Simulation summary

DFT-LDA run on a 5-layer stack of WSe2 in AbA BcB CbC BaB AcA stacking, sites lettered from the bottom, anions in capitals (remark: not checked against measurements) finished: in-plane lattice parameter a constrained to the monolayer value = 3.252 Å, potential step (top vacuum minus bottom vacuum) = -198.4 mV, 2D electric polarization along the upward surface normal = -1.757 pC/m
optB86b-vdW run on bilayer of H-MoSTe (S-Mo-Te from the bottom) on MoSe2 sliding from AbA BaB to AbA CbC stacking, stacking listed bottom to top, anions in uppercase, layers strained to a common in-plane lattice constant (remark: not checked against measurements) finished: cell parameter a = 3.314 Å, electrostatic potential step change (top − bottom, in vacuum) = -48.9 mV, switchable P_2D (half the absolute change in vertical dipole per area) = 0.217 pC/m
DFT-LDA run on antiparallel bilayer PtSe₂ sliding from AbC AcB to AbC BaC stacking, out-of-plane pressure of 8 GPa, stacking labeled bottom to top, anions in uppercase (remark: not checked against measurements) finished: in-plane lattice parameter a constrained to the monolayer value = 3.679 Å, electrostatic potential step change (top − bottom, in vacuum) = -304.8 mV, switchable P_2D (half the absolute change in vertical dipole per area) = 1.350 pC/m, sliding barrier ΔE = 102.70 meV per unit cell, interlayer slip barrier per unit interface area = 8.764 meV/Å^2, theoretical shear strength for interlayer slip = 2037 MPa
DFT-LDA run on a parallel bilayer of GaSe sliding from AbbA BccB to AbbA CaaC stacking, sites lettered from the bottom, anions in capitals (remark: not checked against measurements) finished: in-plane lattice parameter a constrained to the monolayer value = 3.706 Å, electrostatic potential step change (top − bottom, in vacuum) = 61.7 mV, switchable P_2D (half the absolute change in vertical dipole per area) = 0.273 pC/m, sliding barrier ΔE = 14.63 meV per unit cell, interlayer slip barrier per unit interface area = 1.229 meV/Å^2, theoretical shear strength for interlayer slip = 293 MPa